DFT results

## Mg₃WO₆ (R3)
hybrid DFT (HSE06) results
theoretical Eg: 4.94 eV

## NaYMnWO₆ (P2₁)
DFT (r2SCAN) results
incompressibility: 132 GPa

## Na₃Au₃As₂ (R3̄m)
r²SCAN+rVV10 results
magnetic moment per atom: 0.00 μ_B/atom

## tetragonal GeS2 (I-42d), (110) surface
r²SCAN+rVV10 results
ionization energy: 6.19 eV